Computed values

r2SCAN+rVV10 predicts that the 2-cation-layer unsupported (110) slab of polar Pmn2_1 HfO2 (indices based on a 3.4 × 5.1 × 3.8 Å unit cell, bare surfaces) (remark: not checked against measurements) has a mid-film polar off-centering as a proportion of bulk, measured along the bulk off-centering direction of 101 %, an in-plane cation–anion polar displacement magnitude δ∥ at the film center of 0.317 Å and a magnitude of the out-of-plane cation–anion polar displacement at the film center of 0.000 Å.

r2SCAN+rVV10 predicts that a free-standing (100) film of 8 cation layers cut from polar orthorhombic (Pca21) Hf0.5Zr0.5O2 (polar axis c, Hf and Zr in alternate planes, bare) (remark: not checked against measurements) has a mid-film polar off-centering as a proportion of bulk, measured along the bulk off-centering direction of 90 %, an in-plane cation–anion polar displacement magnitude δ∥ at the film center of 0.259 Å and a relative cation–anion displacement at the centre of the film (positive for cations shifted towards the positive surface) of 0.006 Å.